formula & symmetry & functional & volume [Å³/atom] \\
\hline
TaNbC2 & P-6 & DFT-r2SCAN & 12.2 \\